According to ωB97M-V/SMD//B3LYP-D4 with no outer waters, the aqueous equilibrium [Sn(H2O)5]²⁺ + C2H8N2 ⇌ [Sn(C2H9N2)(OH)(H2O)3]²⁺ + H2O (ligand, in any protonation state: ethylenediamine) (remark: this method missed its lab check; the method's mean absolute error on like measurements is 9.3 log units) has a log K for binding at 25 °C of 11.2 and a Δ$_r$G° at 25 °C of -63.7 kJ mol⁻¹. At the ωB97M-V/SMD//B3LYP-D4 with 12 explicit outer waters level, the aqueous equilibrium [Ag(S2O3)(H2O)]⁻ + S2O3²⁻ ⇌ [Ag(S2O3)2]³⁻ + H2O (ligand, in any protonation state: thiosulfate) (remark: this method missed its lab check; the method's mean absolute error on like measurements is 2.5 log units) shows a log K for binding at 25 °C of 9.7 and a Δ$_r$G° at 25 °C of -55.6 kJ mol⁻¹. At the PBE0-D3(BJ)/SMD//B3LYP-D4 with no outer waters level, the reaction [Fe(C$_3$H$_4$N$_2$)$_2$(H$_2$O)$_4$]³⁺ + C$_3$H$_4$N$_2$ ⇌ [Fe(C$_3$H$_4$N$_2$)$_3$(H$_2$O)$_3$]³⁺ + H$_2$O in aqueous solution (ligand, in any protonation state: imidazole) (remark: the same calculation in ωB97M-V/SMD missed its lab check; the method's mean absolute error on like measurements is 10.0 log units) shows a log K for binding at 25 °C of 5.7. According to PBE0-D3(BJ)/SMD//B3LYP-D4 with no outer waters, the complexation reaction [RhCl3(H2O)3] + Cl⁻ ⇌ [RhCl4(H2O)2]⁻ + H2O in aqueous solution (remark: the same calculation in ωB97M-V/SMD missed its lab check; the method's mean absolute error on like measurements is 10.0 log units) has a log K for binding at 25 °C of 8.2.